Calculated properties

At the HSE06 hybrid DFT level, Bi4GeS7 (0001) (P-3m1) (S termination above Bi, S and Ge, from the bulk band edges) shows an E_vac − E_CBM of 5.1 eV.

According to HSE06 hybrid DFT, ordered Mg0.5Cd0.5Te (110) (Pmc21) (MgCdTe2 termination above MgCdTe2, from the bulk band edges) has an E_vac − E_CBM of 3.7 eV.

According to r2SCAN+U, BaPr2NiO5 (010) (Immm) (2 O termination above BaPr2NiO, from the bulk band edges) (remark: 4f levels left out) has an E_vac − E_CBM of 2.8 eV.

At the r2SCAN meta-GGA level, chalcopyrite CuAlSe2 (102) (CuAlSe2 termination above CuAlSe2, from the bulk band edges) shows an E_vac − E_CBM of 3.9 eV.

According to r2SCAN meta-GGA, the (311) surface of DyPtSb (F-43m) (ending in half a plane of Pt over Dy, from the bulk band edges) (remark: 4f levels left out) has an E_vac − E_CBM of 2.4 eV.

According to HSE06 hybrid DFT, Sr2CuO3 (101) (Immm) (Sr termination above O, from the bulk band edges) (remark: The ionisation energy lies outside the usual range, so it may be wrong) has an E_vac − E_CBM of -0.5 eV.

At the r2SCAN meta-GGA level, tetragonal beta-Bi2O3 (101) (Bi termination above O, from the bulk band edges) shows an E_vac − E_CBM of 3.1 eV.

According to r2SCAN meta-GGA, La15GdO24 (21-1) (C2) (3 O termination above 3 O and 6 O, from the bulk band edges) has an E_vac − E_CBM of 1.4 eV.

According to r2SCAN+rVV10, Ag2InAlTe4 (001) (I-4) (half a plane of AgIn termination above 2 Te, from the bulk band edges) has an E_vac − E_CBM of 4.5 eV.

At the HSE06 hybrid DFT level, GdTa3O9 (100) (C2/m) (2 Ta termination above O, from the bulk band edges) shows an E_vac − E_CBM of 3.2 eV.

At the HSE06 hybrid DFT level, γ-In2Se3 (11-20) (P61) (Se termination above Se and In6Se6, from the bulk band edges) shows an E_vac − E_CBM of 4.5 eV. In experiments on In2Se3 (α), the electron affinity is 3.6 eV (nanostructure, 57 nm thick nanosheet).

At the r2SCAN meta-GGA level, MgZnPtO4 (001) (Imma) (Zn termination above 2 O, from the bulk band edges) shows an E_vac − E_CBM of 3.4 eV.